Compound & Space group & System & Functional & Remark & Result \\
\hline
ScOs$_2$ & P6$_3$/mmc & - & PBEsol + Boltzmann transport & the same calculation in r2SCAN missed its lab check; the mean free path is too short for Boltzmann transport to be reliable & phonon-limited electrical resistivity along a at 673 K 200 uOhm cm; electrical resistivity due to phonon scattering at 673 K, current along c 75.4 uOhm cm; average electrical resistivity over crystal directions at 673 K, phonon scattering only 129 uOhm cm \\
chlorinated monoclinic HfO2(-111), with 9.2 Cl per nm² & - & top Hf atom (originally bonded to 4 O and 3 Cl) carrying 1 I (the surface has 1 Cl fewer), 1.31 nm² cell & r2SCAN+rVV10 & includes the strain of a crowded layer & Hf Bader charge 2.41 e; outward relaxation of the Hf atom 2.62 Å; shortest Hf–surface bond length 2.06 Å; number of surface bonds retained by the Hf atom 4 \\